First-principles data

DFT-PBEsol gives Nb substituting for Mo in a sheet of MoSe2 (8.33% Nb) a geometric thickness (center to center of the outermost atoms) of 3.367 angstrom, an average of the 6 shortest interatomic distances from the doping site of 2.560 angstrom and a relative variation of the area per atom of 0.541 %.
DFT (r2SCAN) predicts that Se substituting for As (site 2 of 2) in Nb4As3P (space group C2) (1 in 12) has a unit-cell edge length a of 4.849 angstrom, a cell length b of 11.69 angstrom, a lattice constant c of 4.850 angstrom, an average of the 6 shortest interatomic distances from the doping site of 2.607 angstrom and a relative variation of the volume per atom of 0.028 %.
DFT-PBE predicts that the STi(10-10) surface (space group P6₃/mmc, #194) (8.3 Å film) (remark: doubtful: it includes the strain energy of another functional's geometry) has a surface energy σ of 1.16 J m⁻².
DFT (r2SCAN) gives the C₂HfSi(11-20) surface (space group R3m, #160) (6.6 Å film) an EA of 2.79 eV.
revPBE predicts that matlockite-type SrFBr (space group P4/nmm) has a calculated E_gap of 5.32 eV.
hybrid DFT (HSE06) gives substitutional Bi on the Ge site (Bi_Ge) in Ge₃N₄ (space group I-43d, #220) (16.7% Bi) (remark: doubtful) a net spin magnetic moment per cell of 0.021 Bohr magnetons and a highest spin moment of any atom of 0.006 Bohr magnetons.
PW91 gives the GaSb-I(110) surface (8.8 Å film) (remark: doubtful: it includes the strain energy of another functional's geometry) a surface energy σ of 0.47 J m⁻².
HSE03 gives HfZrTi2O8 (space group I-4m2) a calculated E_gap of 4.79 eV.
rSCAN gives GaSe (space group P6₃/mmc, #194) (remark: doubtful: it includes the strain energy of another functional's geometry) an E_form of -0.38 eV per atom. Experiment gives GaSe (phase not stated) a formation enthalpy of -158.99 kJ/mol (298 K).
PBE+D3(BJ) gives Al₃GaSe₂Te₂ (space group P3m1, #156) a me* of 0.47 mₑ.
DFT-PBE gives the LaNaO₂(110) surface (space group I4₁/amd, #141) (6.8 Å film) an EA of 1.73 eV.
DFT (LDA) predicts that double perovskite Ba₂CaIrO₆ (remark: doubtful) has a density of electronic states g(E) within roughly 0.4 eV on either side of the Fermi level of 0.624 states/eV per atom.
DFT (r2SCAN) predicts that the (100) surface of SnSi3 (space group Pmma) (5.9 Å film, hydrogen-capped) (remark: doubtful: it includes the strain energy of another functional's geometry) has a surface energy referenced to the bulk and molecular H₂ of 0.123 J m⁻².
DFT-PBE predicts that the hexagonal close-packed Ru(0001) surface (8.6 Å film) has a surface energy σ of 2.64 J m⁻².
DFT-PBE predicts that substitutional As on the Se site (As_Se) in La₂O₂Se (space group P-3m1, #164) (1 in 6) has a net spin magnetic moment per cell of 1 Bohr magnetons and a highest spin moment of any atom of 0.294 Bohr magnetons.
DFT-PBEsol gives InCu3O2 (space group P2) a min. internuclear distance of 1.811 angstrom.
DFT-PBEsol predicts that the O₂Sn(0001) surface (space group P3₂21, #154) (12.5 Å film) has a surface energy σ of 0.35 J m⁻².
rev-vdW-DF2 gives a neutral Se vacancy (V_Se) (site 4 of 7) in Mo₂Nb₂SSe₇ (space group P3m1, #156) (36-atom cell) a density of electronic states g(E) within roughly 0.4 eV on either side of the Fermi level of 0.374 states/eV per atom.
DFT-PBE predicts that the Cu(110) surface (space group Fm-3m, #225) (6.3 Å film) has a surface energy σ of 1.90 J m⁻². In experiments on Cu (Fm-3m), the mean surface energy is 1.725 J/m² (crystal-vapour).
AM05 gives Bi₂Hf₃W₃ (space group R32, #155) a density of electronic states g(E) within roughly 0.4 eV on either side of the Fermi level of 0.601 states/eV per atom.
DFT-PBEsol gives the CdO₂Zn(010) surface (space group Pmn2₁, #31) (6.1 Å film) an IP of 5.71 eV.
PBE+D3(BJ) predicts that 1T-HfS₂ (space group P-3m1, #164) has a me* of 0.55 mₑ.
DFT-PBE gives a neutral N vacancy (V_N) (next to 3 Si) in GeN₈Si₅ (space group I-4, #82) (28-atom cell) a mean outward relaxation of the nearest neighbours around the defect of -0.048 angstrom and a largest displacement magnitude among host-lattice atoms of 0.175 angstrom.
DFT (r2SCAN) predicts that P substituting for C (next to 2 Hf and 4 Zr) in HfZr4C2N3 (space group Cm) (1 in 6) has a substitution energy of 1.36 eV.
DFT (LDA) predicts that the Co₂NiSi₆(11-20) surface (space group P-3m1, #164) (5.6 Å film) has a work function φ of 5.08 eV.
DFT (r2SCAN) gives the (110) surface of B2 ScRu (space group Pm-3m) (9.1 Å film) (remark: doubtful: it includes the strain energy of another functional's geometry) a surface energy σ of 2.04 J m⁻².
DFT (LDA) gives Se substituting for Cl in a sheet of CrOCl (25% Se) (remark: doubtful) a work function φ of 5.49 eV.
r2SCAN+D4 gives S₂Sb₄Se₃Te (space group Cm, #8) (remark: doubtful: it includes the strain energy of another functional's geometry) an E_form of -0.25 eV per atom.
DFT-PBEsol predicts that the CoHfNiSi₂(100) surface (space group I-4m2, #119) (7.4 Å film) has a work function φ of 4.52 eV.
DFT-PBE predicts that Tl3AsSeS2 (space group Cm) (remark: doubtful: it includes the strain energy of another functional's geometry) has an E_form of -0.30 eV per atom.
DFT-PBEsol predicts that BrCl₅Rb₂Sn₂ (space group Cmmm, #65) has a maximum zone-centre phonon frequency ω_max of the modelled cell of 229.8 1/cm and a harmonic mean of the directional hole effective masses of 0.065 mₑ.
DFT-PBEsol predicts that Co₆FeMnNi₆Pt₂ (space group I-42m, #121) has a mean atomic volume of 11.2 A^3/atom.